Calculated properties

At the DFT (PBEsol) level, VNbO₄ (space group P2₁/m, no. 11) shows a cell parameter a of 6.132 Å, a lattice constant b of 3.893 Å, a cell length c of 8.838 Å, a D_calc of 3.272 g/cm3, a nearest-neighbor distance averaged over all atoms of 1.859 Å and a ∠(a, c) of the conventional cell of 90.01 °. At the r2SCAN meta-GGA level, Hf2ZrMo3N6 (space group P-62m) shows a cell parameter a of 5.114 Å, a cell length c of 5.820 Å, a D_calc of 10.33 g/cm3 and a nearest-neighbor distance averaged over all atoms of 2.200 Å. According to rVV10, C₁₀H₁₆O₅ (space group P1, no. 1) (at a pressure of 1 GPa) has a cell parameter a of 5.751 Å, a cell length c of 7.115 Å, a D_calc of 1.518 g/cm3, a nearest-neighbor distance averaged over all atoms of 1.144 Å, a shortest H nearest-neighbour distance of 0.990 Å and a maximum distance from H to its first-shell neighbors of 1.104 Å. At the r2SCAN meta-GGA level, Al₆AsP₅ (space group Cm, no. 8) (uniaxially strained by +2% along [001]) shows a cell parameter a of 6.754 Å, a lattice constant b of 11.61 Å, a cell length c of 6.876 Å, a D_calc of 2.573 g/cm3, a nearest-neighbor distance averaged over all atoms of 2.379 Å and a shortest As nearest-neighbour distance of 2.436 Å.